DFT results

r2SCAN+rVV10 gives one Cs adatom on free-standing monolayer 1H-MoS₂ carrying a columnar O double substitution of S (where the atom settles on the sheet) (remark: the spin state depends on the k-mesh) a Hirshfeld moment of Cs of 0.00 μB and a net spin moment of 1 μB.